Compound & Symmetry & Functional & Result \\
\hline
Ir₂MgSi₂ & No. 129 & DFT (r2SCAN) & absorptive part of the interband relative permittivity at 0.5 eV 35; absorptive part of the interband relative permittivity at 0.75 eV 30; absorptive part of the interband relative permittivity at 1 eV 25; absorptive part of the interband relative permittivity at 1.25 eV 26; absorptive part of the interband relative permittivity at 1.5 eV 29; absorptive part of the interband relative permittivity at 2 eV 25 \\
C₄CoY₃ & No. 2 & DFT (r2SCAN) & absorptive part of the interband relative permittivity at 3 eV 8.6; absorptive part of the interband relative permittivity at 5 eV 4.9 \\
Eu2PtSi3 & P6/mmm & DFT (r2SCAN) & absorptive part of the interband relative permittivity at 0.5 eV 47; absorptive part of the interband relative permittivity at 0.75 eV 32; absorptive part of the interband relative permittivity at 1 eV 20; absorptive part of the interband relative permittivity at 1.25 eV 14; absorptive part of the interband relative permittivity at 1.5 eV 13; absorptive part of the interband relative permittivity at 2 eV 11 \\
La3AuIn2 & P4/mmm & DFT (r2SCAN) & absorptive part of the interband relative permittivity at 3 eV 8.6; absorptive part of the interband relative permittivity at 5 eV 7.0 \\
Cu₄Ge₂La₃ & No. 12 & DFT (r2SCAN) & absorptive part of the interband relative permittivity at 0.5 eV 38; absorptive part of the interband relative permittivity at 0.75 eV 31; absorptive part of the interband relative permittivity at 1 eV 34; absorptive part of the interband relative permittivity at 1.25 eV 31; absorptive part of the interband relative permittivity at 1.5 eV 26; absorptive part of the interband relative permittivity at 2 eV 13 \\
AlCu₄Si₃Sr₂ & No. 115 & DFT (r2SCAN) & absorptive part of the interband relative permittivity at 3 eV 9.9; absorptive part of the interband relative permittivity at 5 eV 7.5 \\
Al₈HfMn₄ & No. 139 & DFT (r2SCAN) & absorptive part of the interband relative permittivity at 3 eV 13; absorptive part of the interband relative permittivity at 5 eV 12 \\
Ba₂Ga₄PdPt₃ & No. 115 & DFT (r2SCAN) & absorptive part of the interband relative permittivity at 0.5 eV 75; absorptive part of the interband relative permittivity at 0.75 eV 46; absorptive part of the interband relative permittivity at 1 eV 37; absorptive part of the interband relative permittivity at 1.25 eV 26; absorptive part of the interband relative permittivity at 1.5 eV 21; absorptive part of the interband relative permittivity at 2 eV 14 \\
Sc2RuSi2 & P4/mbm & DFT (r2SCAN) & absorptive part of the interband relative permittivity at 0.5 eV 41; absorptive part of the interband relative permittivity at 0.75 eV 21; absorptive part of the interband relative permittivity at 1 eV 20; absorptive part of the interband relative permittivity at 1.25 eV 19; absorptive part of the interband relative permittivity at 1.5 eV 14; absorptive part of the interband relative permittivity at 2 eV 19 \\
Co₃Cu₃S₈ & No. 166 & DFT (r2SCAN) & absorptive part of the interband relative permittivity at 0.5 eV 40; absorptive part of the interband relative permittivity at 0.75 eV 23; absorptive part of the interband relative permittivity at 1 eV 8.0; absorptive part of the interband relative permittivity at 1.25 eV 10; absorptive part of the interband relative permittivity at 1.5 eV 16; absorptive part of the interband relative permittivity at 2 eV 14 \\
ordered LaMg₀.₅Zn₀.₅ & No. 123 & DFT (r2SCAN) & absorptive part of the interband relative permittivity at 3 eV 7.6; absorptive part of the interband relative permittivity at 5 eV 5.3 \\
Au4In2Ga & Cmcm & DFT (r2SCAN) & absorptive part of the interband relative permittivity at 0.5 eV 121; absorptive part of the interband relative permittivity at 0.75 eV 74; absorptive part of the interband relative permittivity at 1 eV 55; absorptive part of the interband relative permittivity at 1.25 eV 36; absorptive part of the interband relative permittivity at 1.5 eV 28; absorptive part of the interband relative permittivity at 2 eV 17 \\